[r²SCAN+rVV10] amorphous Al2O3 with 7.2 OH per nm², carrying the product of O-H* + RuO4 → O-RuO3(OH)*, H2 adsorbed, 1.11 nm² cell (remark: one patch of a glass that a learned potential made; the slab has a lower form): dipole moment change per cell upon adsorption (positive end outward = positive) = 0.01 e Å, zero-point energy correction to the adsorption energy = 0.06 eV, adsorption entropy from harmonic vibrational frequencies at 250 °C and 1 bar = -77 J/(mol K)
[r²SCAN+rVV10] a-HfO₂ (6.7 OH/nm²), H2 adsorbed on a full inhibitor layer of 3-hexyne (bound by hexyne + H* → C6H11*; 2.5 per nm²), 1.19 nm² cell (remark: one patch of a glass that a learned potential made): dipole moment change per cell upon adsorption (positive end outward = positive) = -0.01 e Å, zero-point energy correction to the adsorption energy = 0.08 eV, adsorption entropy from harmonic vibrational frequencies at 250 °C and 1 bar = -91 J/(mol K)
[r²SCAN+rVV10] amorphous SiO2 with 4.1 OH per nm², dichlorodimethylsilane adsorbed, 1.45 nm² cell (remark: one patch of a glass that a learned potential made; the slab has a lower form): dipole moment change per cell upon adsorption (positive end outward = positive) = 0.04 e Å, zero-point energy correction to the adsorption energy = 0.01 eV, adsorption entropy from harmonic vibrational frequencies at 250 °C and 1 bar = -157 J/(mol K)
[r²SCAN+rVV10] clean tungsten (110) surface, imidazole adsorbed, 1.13 nm² cell: dipole moment change per cell upon adsorption (positive end outward = positive) = 0.58 e Å, ΔWF upon adsorption = -0.94 eV, zero-point energy correction to the adsorption energy = -0.04 eV, adsorption entropy from harmonic vibrational frequencies at 250 °C and 1 bar = -208 J/(mol K)
[r²SCAN+rVV10] β-Si₃N₄(0001) with 6.0 OH/nm² and 6.0 NH/nm², H2 adsorbed on a full inhibitor layer of (dimethylamino)trimethylsilane (bound by SiMe3(NMe2) + H* → SiC3H9* + C2H7N; 2.0 per nm²), 1.50 nm² cell (remark: the slab has a lower form): dipole moment change per cell upon adsorption (positive end outward = positive) = -0.01 e Å, zero-point energy correction to the adsorption energy = 0.02 eV, adsorption entropy from harmonic vibrational frequencies at 250 °C and 1 bar = -50 J/(mol K)
[r²SCAN+rVV10] clean copper (100) surface, H2 adsorbed, 1.01 nm² cell: dipole moment change per cell upon adsorption (positive end outward = positive) = 0.12 e Å, ΔWF upon adsorption = -0.23 eV, zero-point energy correction to the adsorption energy = 0.08 eV, adsorption entropy from harmonic vibrational frequencies at 250 °C and 1 bar = -96 J/(mol K)
[r²SCAN+rVV10] clean molybdenum (110) surface, methoxytrimethylsilane adsorbed, 1.12 nm² cell: dipole moment change per cell upon adsorption (positive end outward = positive) = 0.79 e Å, ΔWF upon adsorption = -1.30 eV, zero-point energy correction to the adsorption energy = -0.02 eV, adsorption entropy from harmonic vibrational frequencies at 250 °C and 1 bar = -189 J/(mol K)
[r²SCAN+rVV10] Si(100)-(2×1), with one H on each dimer atom, bis(cyclopentadienyl)dimethylhafnium adsorbed, 1.18 nm² cell: dipole moment change per cell upon adsorption (positive end outward = positive) = 0.07 e Å, zero-point energy correction to the adsorption energy = 0.01 eV, adsorption entropy from harmonic vibrational frequencies at 250 °C and 1 bar = -183 J/(mol K)
[r²SCAN+rVV10] amorphous MoO₃ surface bearing 4.1 OH groups per square nanometer, a model of the native oxide on Mo metal, (benzene)(1,3-cyclohexadiene)ruthenium adsorbed, 1.46 nm² cell (remark: one patch of a glass that a learned potential made): dipole moment change per cell upon adsorption (positive end outward = positive) = 1.58 e Å, zero-point energy correction to the adsorption energy = 0.10 eV, adsorption entropy from harmonic vibrational frequencies at 250 °C and 1 bar = -199 J/(mol K)
[r²SCAN+rVV10] hydroxylated monoclinic ZrO₂(1̄11) facet bearing 4.5 bridging OH groups per square nanometer, tetrakis(dimethylamido)molybdenum adsorbed, 1.33 nm² cell (remark: includes a rearrangement of the surface): dipole moment change per cell upon adsorption (positive end outward = positive) = 0.21 e Å, zero-point energy correction to the adsorption energy = 0.19 eV, adsorption entropy from harmonic vibrational frequencies at 250 °C and 1 bar = -278 J/(mol K)
[r²SCAN+rVV10] Ru(0001) + (2×2)-O_hcp at θ = 1/4, MoO2Cl2 adsorbed, 1.01 nm² cell: dipole moment change per cell upon adsorption (positive end outward = positive) = -0.24 e Å, ΔWF upon adsorption = 0.42 eV, zero-point energy correction to the adsorption energy = -0.01 eV, adsorption entropy from harmonic vibrational frequencies at 250 °C and 1 bar = -188 J/(mol K)
[r²SCAN+rVV10] Cu₂O(100) with a bridging OH density of 5.6 nm⁻², as a model of the native oxide on Cu, TiCl4 adsorbed, 1.43 nm² cell (remark: includes a rearrangement of the surface): dipole moment change per cell upon adsorption (positive end outward = positive) = -0.71 e Å, zero-point energy correction to the adsorption energy = 0.00 eV, adsorption entropy from harmonic vibrational frequencies at 250 °C and 1 bar = -164 J/(mol K)
[r²SCAN+rVV10] TiN(111) covered by a complete O layer continuing the N sublattice, with H on one third of the O atoms, ethanol adsorbed, 0.93 nm² cell: dipole moment change per cell upon adsorption (positive end outward = positive) = -0.01 e Å, ΔWF upon adsorption = 0.01 eV, zero-point energy correction to the adsorption energy = 0.05 eV, adsorption entropy from harmonic vibrational frequencies at 250 °C and 1 bar = -161 J/(mol K)
[r²SCAN+rVV10] a-TiO₂ (4.1 OH/nm²), butanethiol adsorbed, 1.46 nm² cell (remark: one patch of a glass that a learned potential made): dipole moment change per cell upon adsorption (positive end outward = positive) = 0.23 e Å, zero-point energy correction to the adsorption energy = 0.05 eV, adsorption entropy from harmonic vibrational frequencies at 250 °C and 1 bar = -180 J/(mol K)